Calculated properties

With DFT (PBEsol), we obtain for InGaPAs (P3m1) a minimum optical phonon frequency ω$_{min}$ at the Γ point (imaginary modes negative) of 51.36 cm^-1. With DFT (PBEsol), we obtain for hexagonal InGaO$_{3}$ (+3% uniaxial strain along [0001], other dimensions held) a minimum optical phonon frequency ω$_{min}$ at the Γ point (imaginary modes negative) of 78.97 cm^-1, a mean high-frequency relative permittivity of 4.706 and a polarization-averaged long-wavelength refractive index of 2.169. With MACE-MPA-0 (machine-learned potential), we obtain for ZnGeN2 (R-3m) a minimum optical phonon frequency ω$_{min}$ at the Γ point (imaginary modes negative) of -94.48 cm^-1. With DFT (PBE), we obtain for NiSb$_{3}$ (#204) (on the lattice of RhSb3) a minimum optical phonon frequency ω$_{min}$ at the Γ point (imaginary modes negative) of 61.12 cm^-1. With r2SCAN meta-GGA, we obtain for MgAgSb (F-43m) a minimum optical phonon frequency ω$_{min}$ at the Γ point (imaginary modes negative) of 133.6 cm^-1. With GFN1-xTB (tight binding), we obtain for SnSi (#216) (-3% biaxial strain in the (111) plane) a minimum optical phonon frequency ω$_{min}$ at the Γ point (imaginary modes negative) of 373.4 cm^-1. Calculations on NaLuS$_{2}$ (sodium lutetium sulfide) (#166) (+1.2% shear strain between [1-100] and [11-20]) with r2SCAN meta-GGA yield a minimum optical phonon frequency ω$_{min}$ at the Γ point (imaginary modes negative) of 120.8 cm^-1. With PET-OMat-S (machine-learned potential), we obtain for CuAu-type MgIn (+1% biaxial strain in the (110) plane) (remark: doubtful: it relaxed to a cell whose proportions differ from the given one's by over 8%) a minimum optical phonon frequency ω$_{min}$ at the Γ point (imaginary modes negative) of 127.0 cm^-1.